[HSE06] monoclinic Al32AsP31 in Pm, No. 6: computed minimum direct band gap = 2.00 eV
[r²SCAN+rVV10] rhombohedral Sn4Cu9Rb in R-3m, No. 166: shear modulus μ = 20 GPa, Young's modulus = 54 GPa
[r²SCAN] ZrGa3 in I4/mmm, (001) surface: γ_surf = 1.19 J m⁻²
[r²SCAN+U+rVV10] triclinic Cs2Ni5Co2O14As2 in P-1, No. 2 (remark: the magnetic order is undecided): total magnetic moment per atom = 0.24 μB per atom
[r²SCAN] NiAs2O6 in P-31m, neutral O vacancy, O-rich: E_f = 3.86 eV
[r²SCAN] hexagonal CrBa3N3 in P6_3/m, No. 176, (11-22) surface, NSP calculation: γ_surf = 0.63 J m⁻²
[r²SCAN] cubic B7AsO12 in P2_13, No. 198: incompressibility = 13 GPa
[HSE06] orthorhombic AuAgPdZr in Pmn2_1, No. 31: computed E_gap = 0.00 eV
[r²SCAN+U+rVV10] rhombohedral Cu2Gd3CsO6 in R-3m, No. 166: ρ = 6.79 g/cm³, signed distance to the hull of all other phases (positive above) = 61 meV atom⁻¹
[r²SCAN] Ti4WC4N in P63/mmc, (10-10) surface: γ_surf = 2.83 J m⁻²
[r²SCANh] triclinic Be8Zn3GeTe12 in P1, No. 1: computed E_gap = 1.39 eV
[r²SCAN+rVV10] Y2Zr4C5F2 in R-3m, (0001) surface: γ_surf = 0.29 J m⁻²
[r²SCAN+rVV10] rhombohedral GaYS2 in R-3m, No. 166: volume per atom = 23.6 Å³ per atom
[r²SCAN+rVV10] dhcp La in P63/mmc: ρ = 6.30 g/cm³, E_coh per atom = 4.24 eV/atom, electronic DOS g(E_F) = 1.391 per eV per atom [lab value: density 6.166 g/cm³ (given as specific gravity), cohesive energy 104 kcal/mol (heat of atomization)]
[the study of a defect in HSE06 (with r²SCAN+rVV10's lattice and size correction)] ScSbS3 in P21/m, Br on S's site: defect acceptor ionization energy E_A − E_V calculated with HSE06 = 0.83 eV, HSE06-calculated depth ΔE of the deepest defect level from the closer of E_c and E_v = 0.46 eV, HSE06 bromine donor ionization energy = 0.46 eV
[a learned potential, on a structure that the potential relaxed and DFT didn't] orthorhombic Ga2Ir2Si in Pbcn, No. 60: mean atomic volume of the structure optimised with a machine-learned potential and not with DFT = 14.79 Å³ per atom, MLFF formation energy E_form of the MLFF-optimised structure without DFT re-optimisation = -0.529 eV/atom, MLIP energy above competing phases (MLIP-relaxed structure, no DFT relaxation) = 56 meV atom⁻¹
[r²SCAN] ErScNi in Pm, (210) surface, no spin: γ_surf = 1.35 J m⁻²
[r²SCAN] cubic AlPd2Li in Fm-3m, No. 225: volume per atom = 13.4 Å³ per atom
[r²SCAN] LaIrSi in P213: heat of formation = -1.10 eV/atom
[r²SCAN+rVV10] Ta2S in P4/nmm: incompressibility = 105 GPa
[PBEsol] Pr2ScGaO6 in P21/c: f-electron excitation energy to the unoccupied bands in the Hubbard-I approximation = 5.6 eV
[r²SCAN+D4] tetragonal Ta5SeS2 in P4mm, No. 99: total magnetic moment per atom = 0.00 μB per atom
[r²SCAN+rVV10] cubic Ag7Te4 in P4_332, No. 212: ρ = 7.89 g/cm³, signed distance to the hull of all other phases (positive above) = 74 meV atom⁻¹, E_coh per atom = 2.91 eV/atom, electronic DOS g(E_F) = 0.42 per eV per atom
[HSE06+TS (on r²SCAN+D4's structures)] Ti2Nb4N3Cl5F in Cm, scheme: MBD-FI, parts: layers: exfoliation energy per unit area (HSE06+TS-vdW) = 30.0 meV/Å²